Li (space group Im-3m) / r2SCAN meta-GGA / interband ε2 (3 eV) 0.00 / interband ε2 (5 eV) 0.81
ScTaNb4 (space group P-1) / r2SCAN meta-GGA / interband ε2 (3 eV) 16 / interband ε2 (5 eV) 15
MnRhAl2 (space group P4/mmm) / r2SCAN meta-GGA / interband ε2 (0.5 eV) 25 / interband ε2 (0.75 eV) 24 / interband ε2 (1 eV) 22 / interband ε2 (1.25 eV) 19 / interband ε2 (1.5 eV) 17 / interband ε2 (2 eV) 14
V2Fe3Ge (space group P6_3/mmc) / r2SCAN meta-GGA / interband ε2 (3 eV) 21 / interband ε2 (5 eV) 7.1